Within r²SCAN+U, Li11NiV3O10F5 (C2) is found to have a ΔE$_f$ of -2.61 eV atom⁻¹.
CaTiSiO5 (C2/c) was studied in HSE06+D3, where its ΔE$_f$ equals -3.25 eV atom⁻¹. As measured, CaTiSiO5 (sphene) has a formation enthalpy of -2596.6 kJ/mol (298.15 K).
Within r2SCAN, RuMoGe (F$\bar{4}$3m) is found to have a ΔE$_f$ of -0.15 eV atom⁻¹.
Within r2SCAN, TaO(PO4) (P4/n) is found to have a ΔE$_f$ of -2.79 eV atom⁻¹.
β-FeSO$_4$ was studied in r²SCAN+U, where its ΔE$_f$ equals -1.64 eV atom⁻¹. Experimentally, FeSO4 (phase not stated) has a formation enthalpy of -928.4 kJ/mol, or -1.604 eV/atom (298 K).
Within r2SCAN, Nb$_2$Ge (I4/mcm) is found to have a ΔE$_f$ of -0.43 eV atom⁻¹.
ZnHg$_4$As$_2$Cl$_4$ (I$\bar{4}$) was studied in r²SCAN+rVV10, where its ΔE$_f$ equals -0.64 eV atom⁻¹.
Bi$_2$InAuPt$_3$Te (P3m1) was studied in PBEsol, where its ΔE$_f$ equals -0.26 eV atom⁻¹.
Within r2SCAN, SnCs$_4$O$_4$ (P2$_1$/c) is found to have a ΔE$_f$ of -1.62 eV atom⁻¹.
In$_2$Cd$_3$HgAs$_2$S$_4$ (P1) was studied in HSE06, where its ΔE$_f$ equals -0.53 eV atom⁻¹.
Ni$_3$Hg$_2$TeO$_8$ (R$\bar{3}$m) was studied in r²SCAN+U, where its ΔE$_f$ equals -1.01 eV atom⁻¹.
Within HSE06, Bi$_4$Au$_3$La$_3$ (I$\bar{4}$3d) is found to have a ΔE$_f$ of -0.96 eV atom⁻¹.
Zr3Sn (Pm-3m) was studied in r²SCAN+rVV10, where its ΔE$_f$ equals -0.42 eV atom⁻¹.
Within r2SCAN, Rh$_4$ThSr$_4$Ge$_4$H$_5$F (I$\bar{4}$m2) is found to have a ΔE$_f$ of -1.03 eV atom⁻¹.
Within r²SCAN+rVV10, PF3 (Cm) (no spin) is found to have a ΔE$_f$ of -2.52 eV atom⁻¹.
W$_3$TiB$_4$ (Pmm2) was studied in r2SCAN, where its ΔE$_f$ equals -0.60 eV atom⁻¹.
Mg$_2$GeSiN$_4$ (Pmn2$_1$) was studied in r2SCAN, where its ΔE$_f$ equals -1.00 eV atom⁻¹.
Within r²SCAN+rVV10, GeSiH$_3$ (P$\bar{3}$) is found to have a ΔE$_f$ of 0.05 eV atom⁻¹.
InNiZrLi (F$\bar{4}$3m) was studied in HSE06, where its ΔE$_f$ equals -0.47 eV atom⁻¹.
Within PBEsol, Bi2O3 (Pbca) is found to have a ΔE$_f$ of -1.22 eV atom⁻¹. In experiments on Bi2O3 (P21/c), the formation enthalpy is -577 kJ/mol (298 K).
Ti4VN4 (I4/m) was studied in r2SCAN, where its ΔE$_f$ equals -1.72 eV atom⁻¹.
Al7BN8 (P3m1) was studied in r2SCAN, where its ΔE$_f$ equals -1.48 eV atom⁻¹.
Within PBEsol, CoMg$_2$B$_6$ (Pmma) is found to have a ΔE$_f$ of -0.20 eV atom⁻¹.
Ir$_2$W$_5$B$_{14}$ (Cmcm) was studied in r2SCAN, where its ΔE$_f$ equals -0.35 eV atom⁻¹.